Calculated properties

We ran ωB97X-D3(BJ) on the protonolysis reaction In(NH₂)F₂(g) + NH₃(g) → In(NH₂)₂F(g) + HF(g) and found that its length of the reacting In–F bond in the first reactant is 1.94 Å, its Mayer bond order in reactant 1 of the In–F bond involved in the reaction is 0.86, its q(In) (Hirshfeld, reactant 1) is 0.87 e, its H–N interatomic distance for the bond undergoing reaction in the second reactant is 1.01 Å and its Mayer bond order of the reacting H-N bond in the second reactant is 1.00.